Simulation summary

* Ta (Im-3m), interstitial Br, most stable site, Br next to 6 Ta: r²SCAN shortest Br-Ta distance 2.34 Å, distance of Br from the nearest ideal Ta site 1.65 Å